DFT-r2SCAN run on holmium contact on c-BN (110) finished: interface energy = 0.66 J/m²
DFT-r2SCAN run on Ba3YPd2O9 [P63/mmc] finished: spin wave stiffness = 252 meV Å², exchange stiffness = 0.42 pJ/m
DFT-r2SCAN run on SrIrVO6 [C2] finished: calculated band gap with spin-orbit coupling = 0.68 eV
r²SCAN with spin–orbit coupling run on SrMnSn [P4/nmm] finished: orbital moments (spins along c, Mn) = 0.024 μB, orbital moments (spins along a, Mn) = 0.017 μB
r²SCAN with HSE06 band edges run on Cd2ZnO3 [Imm2], cadmium self-interstitial, under the most favorable growth conditions for the defect (remark: further charges may be stable) finished: formation energy with Fermi level in mid gap = -0.54 eV
r²SCAN+rVV10 with HSE06 band edges run on rhombohedral diantimony tritelluride, oxygen at the tellurium position, Wyck. 3a, frac. coords. 0 0 0, most defect-favoring growth limit (remark: further charges may be stable) finished: formation energy with Fermi level in mid gap = 1.33 eV
r²SCAN with spin–orbit coupling run on CoRh2Pd [R3m] finished: orbital moments (spins along c, Pd) = 0.016 μB, orbital moments (spins along a, Co) = 0.082 μB, orbital moments (spins along a, Pd) = 0.017 μB
DFT-r2SCAN run on Ce2PtIn8 [P4/mmm] finished: field gradient Vzz (Pt) = -2.12 ×10²¹ V/m², field gradient's asymmetry (Pt) = 0.00
r²SCAN with spin–orbit coupling run on Ba3YB9O18 [P63/m], electrons finished: Seebeck coefficient at 900 K (doping 1e+21 per cm³) = -29 μV/K
DFT-r2SCAN run on Mg2IrZn [Pmmn], 193Ir Mössbauer spectrum finished: quadrupole splitting (Ir) = 0.90 mm/s, field gradient Vzz (Ir) = 5.12 ×10²¹ V/m², field gradient's asymmetry (Ir) = 0.94
r²SCAN+rVV10 with HSE06 band edges run on film of niobium phosphide (001) (I41md) on strontium titanate (110) (Pm-3m) (remark: this method failed a lab check: a barrier's change between two metals on one substrate) finished: electron barrier = 0.15 eV
r²SCAN with spin–orbit coupling run on SrLaAuS3 [Cmcm] finished: undoped conductivity over relaxation time (900 K) = 4e-05 ×10¹⁸ per Ω m s